When the reaction RuO4 → RuO3* + O* on W (110), bare (supercell area 1.13 nm², p_gas = 10 Pa) is calculated with transition-state theory on r²SCAN+rVV10 (remark: this method missed its lab check on sticking probabilities; a higher saddle may lie on the way; a lower, reacted state exists; an upper limit; no saddle was found; other bonds change too), the log10 of the net rate per site in s⁻¹ at 150 °C, ignoring competing reactions is 4.3, the log10 of the net rate per site in s⁻¹ at 250 °C, ignoring competing reactions is 4.3, the log10 of the net rate per site in s⁻¹ at 350 °C, ignoring competing reactions is 4.2 and the log10 of the net rate per site in s⁻¹ at 450 °C, ignoring competing reactions is 4.2. When the reaction [C5H9O2]* + Mo(CO)6 → [C5H9O2]Mo(CO)5* + CO at a full inhibitor layer of pivalic acid (bound by tBuCOOH + OH* → C5H9O2* + H2O; 3.6 per nm²) on OH-terminated amorphous Al2O3 (7.2 OH nm⁻²) (supercell area 1.11 nm², p_gas = 10 Pa) is calculated with transition-state theory on rev-vdW-DF2//r²SCAN+rVV10 (remark: not checked against measurements; one patch of a glass that a learned potential made; the slab has a lower form; with estimated vibrations), the log10 of the net rate per site in s⁻¹ at 150 °C, ignoring competing reactions is -20.3, the log10 of the net rate per site in s⁻¹ at 250 °C, ignoring competing reactions is -16.5 and the log10 of the net rate per site in s⁻¹ at 350 °C, ignoring competing reactions is -13.9. We ran transition-state theory on rev-vdW-DF2//r²SCAN+rVV10 on the reaction RuCp2 → C10H9Ru* + H* (by C-H scission; RuCp2 = bis(cyclopentadienyl)ruthenium) at a full inhibitor layer of pyridine (bound by pyridine → pyridine*; 2.5 per nm²) on Ru (0001), bare (supercell area 1.57 nm², p_gas = 10 Pa) (remark: not checked against measurements; assumes that the H is carried off; the inhibitors move aside, over an unknown barrier; with estimated vibrations) and found that its log10 of the net rate per site in s⁻¹ at 150 °C, ignoring competing reactions is -7.1, its log10 of the net rate per site in s⁻¹ at 250 °C, ignoring competing reactions is -5.8 and its log10 of the net rate per site in s⁻¹ at 350 °C, ignoring competing reactions is -4.9. When the reaction N-H* + HfCp2Cl2 → N-Hf(C5H5)2Cl* + HCl (HfCp2Cl2 = dichlorobis(cyclopentadienyl)hafnium) on a-Si3N4 with 4.3 NH2/nm² and 4.3 NH/nm² (supercell area 1.16 nm², p_gas = 10 Pa) is calculated with transition-state theory on rev-vdW-DF2//r²SCAN+rVV10 (remark: this method missed its lab check on sticking probabilities; its edge-sharing tetrahedra may be unusually reactive; one patch of a glass that a learned potential made; the adsorbed and transition states count from slightly different forms of the surface; the adsorbed by-product has given its proton to another atom; the slab has a lower form), the log10 of the net rate per site in s⁻¹ at 150 °C, ignoring competing reactions is -3.9, the log10 of the net rate per site in s⁻¹ at 250 °C, ignoring competing reactions is -3.3, the log10 of the net rate per site in s⁻¹ at 350 °C, ignoring competing reactions is -3.0 and the log10 of the net rate per site in s⁻¹ at 450 °C, ignoring competing reactions is -2.9.